Computed values

- SrTiO3 [P4mm], neutral O vacancy (4-fold site), 40-atom cell: GGA-PBE mean outward displacement of first-shell atoms from the defect site 0.180 Å, maximum atomic displacement in the host lattice 0.201 Å
- 2H-molybdenum diselenide [P6₃/mmc], neutral Mo_Se center, 24-atom supercell: r²SCAN+rVV10 mean outward displacement of first-shell atoms from the defect site -0.059 Å, maximum atomic displacement in the host lattice 0.064 Å
- TiNbC2 [P4/mmm], neutral Ti vacancy, 32-atom cell: GGA-PBEsol mean outward displacement of first-shell atoms from the defect site 0.074 Å, maximum atomic displacement in the host lattice 0.081 Å
- SiVZr [P4/nmm], neutral Vac_Si center, 24-atom supercell: GGA-PBE mean outward displacement of first-shell atoms from the defect site -0.010 Å, maximum atomic displacement in the host lattice 0.024 Å
- ZrTiGe2O8 [Immm], neutral Zr vacancy, 48-atom cell: GGA-PBEsol mean outward displacement of first-shell atoms from the defect site 0.040 Å, maximum atomic displacement in the host lattice 0.230 Å
- GeMoSi₇W₃ [Cm], neutral V_W center (site 1 of 3), 36-atom supercell: GGA-PBEsol mean outward displacement of first-shell atoms from the defect site -0.047 Å, maximum atomic displacement in the host lattice 0.129 Å
- Ge₃N₈Si₂Sn [Pm], neutral V_N center (site 4 of 8), 28-atom supercell: r2SCAN meta-GGA mean outward displacement of first-shell atoms from the defect site -0.090 Å, maximum atomic displacement in the host lattice 0.384 Å
- AsIn₄PSb₂ [R3m], neutral V_As center, 32-atom supercell: r2SCAN meta-GGA mean outward displacement of first-shell atoms from the defect site -0.260 Å, maximum atomic displacement in the host lattice 0.927 Å